ordered Zr0.25Hf0.75Si in Pc, #7 by DFT-r2SCAN -> formation enthalpy -0.89 eV atom⁻¹
Ti2NbVO8 in Cmm2 by rev-vdW-DF2 (remark: doubtful: it includes the strain energy of another functional's geometry) -> formation enthalpy -2.92 eV atom⁻¹
Pt1 S4 Sn1 in P2/m, #10 by DFT-r2SCAN (remark: doubtful: it includes the strain energy of another functional's geometry) -> formation enthalpy -0.49 eV atom⁻¹
Hf1 O4 Ta1 in Cmmm, #65 by TPSS (remark: doubtful: it includes the strain energy of another functional's geometry) -> formation enthalpy -3.01 eV atom⁻¹
Ba3NiGaO6 in R-3c by PBE+U -> formation enthalpy -2.37 eV atom⁻¹
TaSi4CGe4 in Imm2 by r²SCAN+rVV10 (remark: doubtful: it includes the strain energy of another functional's geometry) -> formation enthalpy 0.24 eV atom⁻¹
ordered HgS0.5Se0.5 in P3m1, #156 by DFT-PBE (remark: doubtful: it includes the strain energy of another functional's geometry) -> formation enthalpy -0.14 eV atom⁻¹
SrInAl2As in P3m1 by MACE-MPA-0 (machine-learned potential) -> formation enthalpy -0.29 eV atom⁻¹
WN in P63mc by PET-OMat-S (machine-learned potential) -> formation enthalpy -0.18 eV atom⁻¹; vs experiment: WN (δ, WC-type, P-6m2): formation enthalpy = -24.5 kJ/mol (298 K)
Gd3Ag2ZnGa8 in Immm by PBE+U -> formation enthalpy -0.44 eV atom⁻¹
hexagonal YH3O3 in P63/m, #176 by MACE-MPA-0 (machine-learned potential) -> formation enthalpy -2.10 eV atom⁻¹; vs experiment: formation enthalpy = -1413 kJ/mol (298 K)
As1 Li2 Na1 in Fm-3m, #225 by PET-OMAD-S+D3(BJ) (machine-learned potential) -> formation enthalpy -0.68 eV atom⁻¹